Simulation summary

Ti$_{2}$Te$_{3}$S, nanosheet
functional: PW91
electron work function: 5.24 eV

AlSc$_{5}$N$_{6}$ (#12), biaxial ε$_{∥}$ = +1%, (001) plane
functional: GGA-PBE
distance from nitrogen to the furthest atom in its first coordination sphere: 2.337 Å
relative change in the (001) interplanar spacing: -0.421 %

cadmium metagermanate (CdGeO$_{3}$) (#167)
functional: MACE-MPA-0 (machine-learned potential)
K$_{0}$: 177 GPa

WC-type niobium mononitride, biaxial ε$_{∥}$ = -1.2%, (10$\bar{1}$0) plane
functional: revTPSS
electronic DOS in a window of about ±0.2 eV centered on the Fermi energy: 0.107 states/eV per atom
energy relative to the unstrained structure: 7.509 meV per atom
average in-plane stress (tensile positive): -9.113 GPa

BAl3N4 (Pm)
functional: WC
remark: doubtful: it includes the strain energy of another functional's geometry
ΔH$_{f}$: -1.22 eV/atom

AlMnP$_{2}$S$_{6}$, nanosheet
functional: LDA
largest atomic spin magnetic moment: 4.151 μ_B

SiTe$_{3}$O (#8)
functional: r2SCAN+rVV10
remark: doubtful: it includes the strain energy of another functional's geometry
ΔH$_{f}$: -0.05 eV/atom

HfSn3O8 (P-42m), at 6 GPa
functional: GGA-PBEsol
orientationally averaged effective hole mass (harmonic average): 1.357 m_0

B$_{4}$AlSbAs$_{4}$ (#8), sheared by +3% between the [010] and [001] axes
functional: HSE06@PBE
calculated electronic band gap: 1.19 eV

ReMo$_{3}$S$_{8}$ (#25), +0.5% uniaxial deformation along [100]
functional: GFN1-xTB (tight binding)
electronic DOS in a window of about ±0.4 eV centered on the Fermi energy: 0.236 states/eV per atom

Zn$_{2}$MgO$_{3}$ (#156)
functional: GGA-PBE
volume per atom: 12.4 Å^3/atom

Y$_{2}$Te$_{2}$S (#166)
functional: PBE+D3(BJ)
remark: without LO-TO splitting
top zone-centre optical mode: 240 cm⁻¹

ZnBi2Te4, sheet
functional: revPBE
orientationally averaged effective hole mass (harmonic average): 0.424 m_0

AlGa$_{2}$PAs$_{2}$ (#119), biaxial ε$_{∥}$ = +3%, (001) plane
functional: GGA-PBE
volume per atom: 23.4 Å^3/atom

MoNiBa$_{2}$Se$_{6}$ (#225), external pressure of 6 GPa
functional: WC
remark: doubtful
magnetization M: 0.13 μ_B/atom

HgCdSSe (#160), -1.5% uniaxial deformation along [0001]
functional: MACE-MPA-0 (machine-learned potential)
energy relative to the unstrained structure: 1.216 meV per atom
uniaxial tensile stress (negative in compression): -0.897 GPa

Cu$_{2}$Y$_{3}$ (#176), biaxial ε$_{∥}$ = +2%, (11$\bar{2}$0) plane
functional: GGA-PBEsol
unit-cell parameter c: 4.843 Å
density ρ: 5.588 g cm⁻³
average nearest-neighbor distance: 2.747 Å
shortest Y–neighbor distance in the first coordination shell: 2.818 Å
distance from yttrium to the furthest atom in its first coordination sphere: 3.664 Å
relative change in the (11$\bar{2}$0) interplanar spacing: -2.572 %

Sn$_{6}$SeTe$_{5}$ (#10)
functional: PET-OMAD-S (machine-learned potential)
volume per atom: 30.2 Å^3/atom

SnSiO$_{4}$ (#65), biaxial ε$_{∥}$ = -1%, (001) plane
functional: GGA-PBEsol
static relative permittivity: 12.8

TaNb$_{2}$Hf$_{2}$C$_{5}$ (#160)
functional: GGA-PBE
remark: doubtful: it includes the strain energy of another functional's geometry
ΔH$_{f}$: -0.80 eV/atom

WMoS3Se (P3m1)
functional: GGA-PBE
remark: doubtful: it includes the strain energy of another functional's geometry
ΔH$_{f}$: -0.80 eV/atom

WZr (#65)
functional: LDA
volume per atom: 17.6 Å^3/atom

MoHfLi$_{2}$O$_{6}$ (#146)
functional: GGA-PBEsol
cell length a: 5.147 Å
unit-cell parameter c: 13.77 Å
density ρ: 6.062 g cm⁻³
average nearest-neighbor distance: 1.941 Å
shortest O–neighbor distance in the first coordination shell: 1.843 Å
distance from oxygen to the furthest atom in its first coordination sphere: 2.175 Å

SnSi$_{7}$ (#38)
functional: GGA-PBE
remark: doubtful: the gap is so narrow that the bands may be inverted
orientationally averaged effective hole mass (harmonic average): 0.188 m_0

zinc metasilicate (ZnSiO$_{3}$) (#12), +2% uniaxial deformation along [010]
functional: rigid-ion Morse (force field)
remark: doubtful: it relaxed to a cell whose proportions differ from the given one's by over 8%
energy relative to the unstrained structure: 2.511 meV per atom
uniaxial tensile stress (negative in compression): 3.566 GPa

carbon (C) (#227)
functional: r²SCAN
G$_{Hill}$: 546.5 GPa
E$_{Hill}$: 1167 GPa
single-crystal elastic constant C11: 1108 GPa
single-crystal elastic constant C12: 121.4 GPa
single-crystal elastic constant C44: 585.0 GPa
expt.: shear modulus 535.7 GPa (diamond, isotropic polycrystal average), Young's modulus 1000 GPa (diamond), C11 1076.4 GPa (cubic, 298 K), C12 130 GPa (diamond), C44 576 GPa (cubic, single crystal)

Au$_{7}$V (#225)
functional: PET-OMat-S (machine-learned potential)
remark: without LO-TO splitting
top zone-centre optical mode: 159 cm⁻¹

PbSrBr$_{4}$ (#129)
functional: rev-vdW-DF2
volume per atom: 31.8 Å^3/atom

MnTlNa$_{4}$O$_{4}$ (#31)
functional: PBE+U
ΔH$_{f}$: -1.53 eV/atom

thortveitite-type dicalcium diarsenate (#12)
functional: HSE06@PBE
calculated electronic band gap: 5.42 eV

ZrSSe (#156)
functional: GW (G0W0 from PBE)
calculated electronic band gap: 1.02 eV
expt.: ZrSSe (P-3m1): band gap 1.46 eV (single crystal, n-type, approximate)

SnCo$_{2}$Au (#187)
functional: SevenNet-l3i5 (machine-learned potential)
remark: without LO-TO splitting
top zone-centre optical mode: 213 cm⁻¹